compound; symmetry; system; functional; remark; result
CaGeN; No. 129; neutral germanium-site vacancy, periodic cell with 24 atoms; LDA; -; density of states N(E) averaged over approximately E_F ± 0.4 eV 0.204 states/eV per atom
La6Ge2Te3S; No. 2; neutral lanthanum interstitial, 36-atom simulation cell, with respect to the elemental phases; r2SCAN+SOC; doubtful: it includes the strain energy of another functional's geometry; ΔE_f 3.52 eV
alpha-cristobalite germania; No. 92; -; GGA-PBEsol; -; directional harmonic mean hole mass ⟨1/m_h*⟩⁻¹ 2.726 m0
PtSSe; P-3m1; sheet, 3 layers; r2SCAN+D3(BJ); doubtful; CBM depth below vacuum 4.43 eV
Ag3Te2; P-421m; (001) surface, 20.5 Å film; BLYP; doubtful: it includes the strain energy of another functional's geometry; surface energy γ 0.12 J m⁻²
W2Se3Te; No. 25; -; optB88-vdW; -; "calculated widest DOS gap near the Fermi level E_F 0.953 eV; calculated energy gap between occupied and unoccupied states 0.953 eV"
Cs2SnCl4Br2; I4/mmm; -; DD-r2SCANH; doubtful; calculated widest DOS gap near the Fermi level E_F 4.973 eV
gallium niobate; No. 13; tantalum dopant on a niobium site, 1 out of 8; GW (G0W0@r2SCAN); -; "calculated widest DOS gap near the Fermi level E_F 4.884 eV; calculated energy gap between occupied and unoccupied states 4.884 eV"
AlGa2B2As5; No. 8; (010) surface plane, slab thickness = 3.7 Å; HISS; -; calculated smallest valence-to-conduction band gap at the same k-point 2.442 eV
Cu2Ag2Co; No. 139; (101) surface plane, slab thickness = 8.1 Å; GAM; -; "density of states N(E) averaged over approximately E_F ± 0.2 eV 0.782 states/eV per atom; spin polarization P close to the Fermi level -60.79 %; highest spin moment of any atom 1.870 Bohr magnetons"
Zn2AuLaGe; No. 107; -; optB88-vdW; -; density of states N(E) averaged over approximately E_F ± 0.4 eV 0.391 states/eV per atom
TiVGe; P4/nmm; (101) surface, 9.5 Å film; vdW-DF-cx; doubtful: it includes the strain energy of another functional's geometry; surface energy γ 2.95 J m⁻²